Computed values

At the r2SCAN+rVV10 level, a loss peak (mostly the O-H stretch of weakly hydrogen-bonded OH bonded to Si; the lower in wavenumber of 2 such) in the infrared difference spectrum (after less before, reacting groups only, field normal to the surface, 20 cm-1 line width) of the step O-H* + Mo(NtBu)2(NMe2)2 → O-Mo(NtBu)2(NMe2)* + HNMe2 on hydroxylated (101) face of α-cristobalite SiO2 with 4.9 OH nm⁻² present as single silanols (1.6 nm² cell) (remark: such values missed their lab check in r2SCAN+rVV10; the product may have lower forms) shows a wave number (harmonic) of 3697 1/cm.
According to rev-vdW-DF2, the band of the bend of SiH bonded to three Si (the lower in wavenumber of 2 such; 2 modes per cell) at the reacting site after the step Ge2H6(g) → GeH3* + GeH3* (at two bonded surface atoms (bare Ge and bare Ge)) on otherwise H-terminated Si(110) (1.3 nm² cell) (remark: the product may have lower forms) has an ω_harm (intensity-weighted mean) of 590 1/cm.